With r2SCAN+U, with Eu²⁺ and U = 5 eV, we obtain for CaEu2O3 (C2/c) a r2SCAN+U band gap including 4f electrons of 0.57 eV.
Calculations on GdReO4I2 (C2221, no. 20) (U: 5, valence: 3) with r2SCAN+U, with Gd³⁺ and U = 5 eV yield a r2SCAN+U band gap including 4f electrons of 1.79 eV.
With r2SCAN+U, with Sm³⁺ and U = 8 eV, we obtain for SmMgSn2 intermetallic (P4/mmm, no. 123) (U: 8, valence: 3) a r2SCAN+U band gap including 4f electrons of 0.00 eV.
With r2SCAN+U, with Eu³⁺ and U = 5 eV, we obtain for Eu2O2S (P-3m1, no. 164) (U: 5, valence: 3) a r2SCAN+U band gap including 4f electrons of 1.02 eV.
With r2SCAN+U, with Eu²⁺ and U = 5 eV, we obtain for europous fluoride (EuF2) (P63/mmc, no. 194) a r2SCAN+U band gap including 4f electrons of 2.93 eV.
With r2SCAN+U, with Eu²⁺ and U = 5 eV, we obtain for the europium beryllium chloride EuBeCl4 (I41/a, no. 88) a r2SCAN+U band gap including 4f electrons of 4.56 eV.
Calculations on europous carbonate (EuCO3) (Pmmn, no. 59) with r2SCAN+U, with Eu²⁺ and U = 5 eV yield a r2SCAN+U band gap including 4f electrons of 3.35 eV.
Calculations on the europium copper phosphide EuCuP (P63/mmc, no. 194) with r2SCAN+U, with Eu²⁺ and U = 5 eV yield a r2SCAN+U band gap including 4f electrons of 0.00 eV.